r2SCAN meta-GGA predicts that a Zn atom (neighbours O at 1.84, 1.90 and 1.96 Å; nearest metal In at 2.83 Å; 2.94 Å from the defect) at an O vacancy (charge +2; the missing O was bonded to 1 In, 1 Ga and 1 Zn; nearest metals In at 2.6 Å, Zn at 2.9 Å and Zn at 3.4 Å) in reduced-density amorphous InGaZnO4 (ρ = 5.24 g cm⁻³) (remark: not checked against measurements; a learned potential made the glass; includes a lasting rearrangement of the glass; without the cell's charged background, about 0.2 eV higher per unit of positive charge; with the core hole its sign may differ) has an initial-state Zn 1s core-level binding energy shift relative to the Zn average in the defect-free film of 0.92 eV and an initial-state Zn 1s core-level binding energy shift relative to the same atom in the defect-free structure of 0.94 eV.